Crystal & Symmetry & System & Functional & Result \\
\hline
VO & Pmmn & temperature: 300 & r²SCAN+U & four-phonon contribution to the total scattering rate of heat-carrying phonons at 300 K (BTE, r2SCAN+U) 5.9 %; phonon mean free path at 50% cumulative lattice thermal conductivity at 300 K (BTE, r2SCAN+U) 70.4 nm; increase in κL for isotopically pure versus natural material at 300 K in r2SCAN+U 0.1 % \\
MnSn(BO3)2 & R-3 & temperature: 300 & r²SCAN+U & four-phonon contribution to the total scattering rate of heat-carrying phonons at 300 K (BTE, r2SCAN+U) 4.4 %; phonon mean free path at 50% cumulative lattice thermal conductivity at 300 K (BTE, r2SCAN+U) 50.6 nm \\
LiCuO2 & C2/m & - & r²SCAN+U & four-phonon contribution to the total scattering rate of heat-carrying phonons at 300 K (BTE, r2SCAN+U) 15.1 % \\
Mg11NiO12 & P4/mmm & temperature: 300, grain: 20 & r²SCAN+U & four-phonon contribution to the total scattering rate of heat-carrying phonons at 300 K (BTE, r2SCAN+U) 7.0 %; phonon mean free path at 50% cumulative lattice thermal conductivity at 300 K (BTE, r2SCAN+U) 38.6 nm \\